Simulation summary

Compound & Symmetry & System & Theory & Remark & Result \\
\hline
ZnCoTe2O6 & P21/c & - & hybrid DFT (HSE06) & - & density 6.476 g/cm³; mean distance to the nearest neighbour 1.939 Å; lattice constant a 5.374 Å; lattice constant b 6.011 Å; lattice constant c 9.252 Å; β of the conventional cell 125.3 ° \\
HfTi3P2 & I4mm & - & DFT (r2SCAN) & - & lattice constant a 3.622 Å; lattice constant c 14.07 Å \\
Hf5Ge3 & P6_3/mcm & vanadium atom occupying a Ge lattice site, 1 in 12 & r2SCAN+SOC & doubtful: it includes the strain energy of another functional's geometry & substitution energy 2.5 eV \\
Ga3SiCN3 & Pm & - & DFT (r2SCAN) & - & shear modulus (Hill average) 130.7 GPa; Young's modulus (Hill average) 322.8 GPa; Poisson's ratio (Hill average) 0.235; Vickers hardness (empirical estimate) 19.73 GPa; longitudinal speed of sound in a polycrystal 8.312 km/s; transverse speed of sound in a polycrystal 4.891 km/s \\